DFT results

Compound; Symmetry; Case; Method; Remark; Result
bare W(110); -; "surface W atom (bonded to 10 W, and to Mo of the adsorbate; level with the adsorbate-free surface's top heavy atom) beside reacted MoF6 (split into F4Mo (on W) and 2 × F (on W)), coverage 0.88 per nm²"; r2SCAN on r2SCAN+rVV10 geometries; other products may be lower; "Bader charge on W in the ground state 0.05 e; final-state Bader charge of W, including the core-hole charge -0.57 e"
gaseous Ge2; -; name: digermanium; PBE0-D3(BJ)//ωB97X-D3(BJ); the singlet is spin-contaminated, so the true gap is probably about twice this; electronic energy difference (singlet minus triplet) 0.20 eV
P42/nmc-phase HfO2 whose cation sites are 12.5% Sc and whose O sites are 3.12% vacant, the vacancies compensating the dopant; -; clamped to the polar phase's (111) plane at -2% biaxial strain, in its own lowest orientation, one quasi-random Hf28Sc4O62 cell; r2SCAN+rVV10; the tetragonal cell is distorted, and is tetragonal only on average; "effective coordination number of Sc 5.8; mean bond length of scandium atoms 2.118 angstrom; effective coordination number of Hf 6.8; mean bond length of hafnium atoms 2.135 angstrom; effective coordination number of O 3.5; mean bond length of oxygen atoms 2.135 angstrom"
In-Ga-O in the amorphous phase (In:Ga at. ratio 1:5); -; "In atom (bonded to 5 O; 3.91 Å from the defect) at an O vacancy (charge 0; the missing O was bonded to 3 Ga; nearest metals Ga at 1.4 Å, Ga at 1.5 Å, Ga at 2.3 Å, Ga at 2.7 Å and Ga at 3.4 Å)"; LAK on r2SCAN geometries; "such values missed their lab check, which had only other elements; a learned potential made the glass; includes a lasting rearrangement of the glass"; indium-115 quadrupolar coupling C_Q -304 MHz
H-terminated Si0.5Ge0.5(100)-(2×1) (one H per dimer atom); -; "reaction SiH3Me → SiH2Me* + H* (opening one of the surface's Si-Ge bonds; SiH3Me = methylsilane), 1.22 nm² cell"; optB88-vdW//r2SCAN+rVV10; "r2SCAN+rVV10 missed its lab check on barriers; one random arrangement of the alloy"; "activation energy from the adsorbed state 1.82 eV; apparent barrier (transition state vs. separated reactants) 1.48 eV"
gas-phase reaction CrO2(OiPr)2 → CrO2(OiPr) + OiPr; -; -; ωB97M(2)//PBE0-D3(BJ); not checked against measurements; BDE at 298 K 360.4 kJ/mol
La4Si4I3; #12; r2SCAN structure, axes b < c < a; LAK + Boltzmann transport with a constant mean free path; "not checked against measurements; without dispersion, so weakly bound layers or chains may lie too far apart"; "three-axis average of the transverse orbital MR at a field-mean free path product of 100 T nm 4.2 %; three-axis average of the transverse orbital MR at a field-mean free path product of 1000 T nm 110 %; orbital magnetoresistance with field parallel to current (average of three axes, B times mean free path = 100 T nm) 2.8 %; orbital magnetoresistance with field parallel to current (average of three axes, B times mean free path = 1000 T nm) 39 %"
In–Sb bond cleavage in In(OH)2(H2O)-SbH2 (a cluster model of InSb) by HBr in aqueous solution; -; 3 further explicit waters, etchant at 1 mol/L, its parts already together, direct path with no adduct; B3LYP-D4/C-PCM; "this method missed its lab check; a lower path may exist; the metal has fewer neighbors than in many solids, so may react far more easily than its film; the metal may hold too few waters; ωB97M-V's barriers on metals are below measured ones"; ΔG at 25 °C from the lower to the upper of the two points defining the ωB97M-V barrier 143.0 kJ/mol